First-principles data

Al2NbW12 [I4/m]
functional: DFT (r2SCAN)
average volume per atom: 15.9 Å3/atom

HfN4Sc4 [R-3m]
functional: DFT-PBEsol
electronic DOS in a window of about ±0.2 eV centered on the Fermi energy: 0.334 states/eV per atom
Hill shear modulus: 102.3 GPa
Young's modulus E in the Hill approximation: 254.0 GPa
elastic modulus C11: 375.0 GPa
elastic modulus C12: 86.22 GPa
elastic modulus C13: 68.49 GPa

Ba2CuZn [P6_3/mmc]
functional: hybrid DFT (HSE06)
electronic DOS in a window of about ±0.4 eV centered on the Fermi energy: 0.709 states/eV per atom

HgSe6Zn5 [P1]
functional: PET-OMat-S+D3(BJ) (machine-learned potential)
E_f: -0.46 eV/atom

ordered Sn0.25Ge0.75Se0.875Te0.125 [Cm], Al on the Ge site (AlGe) (site 1 of 5), 1 in 12
functional: DFT (LDA)
remark: doubtful
total spin magnetic moment of the cell: 0.008 Bohr magnetons
highest spin moment of any atom: 0.001 Bohr magnetons

(11-20)-oriented BaIn2Mg2Sr2 surface [R-3m], 13.0 Å film
functional: AM05
calculated band gap E_g: 0.00 eV

Ta4N5 [I4/m], Sb substituting for Ta, 25% Sb
functional: r²SCAN-L
electronic DOS in a window of about ±0.4 eV centered on the Fermi energy: 0.249 states/eV per atom

ordered CsI0.5Br1.5 [Cm]
functional: CAM-B3LYP
B_0: 6 GPa

Cu3Ni2Y2 [C2/m]
functional: SevenNet-l3i5 (machine-learned potential)
B_0: 85 GPa

ordered Zr0.5Ti0.5Te2 [P2/m], S on the Te site (STe) (next to 1 Ti and 2 Zr), 1 in 16
functional: DFT (LDA)
ΔE_sub: -1.13 eV

α-GaTe, Hg on the Ga site (HgGa) (site 1 of 3), 5.56% Hg
functional: HSE06+D3(BJ)
calculated widest DOS gap near the Fermi level E_F: 1.171 eV
calculated energy gap between occupied and unoccupied states: 0.000 eV
experiment: undoped GaTe (layered, C2/m): band gap 1.8 eV (0 K)

AgNi2Sc [P4/mmm]
functional: rev-vdW-DF2
remark: doubtful: it includes the strain energy of another functional's geometry
E_f: -0.31 eV/atom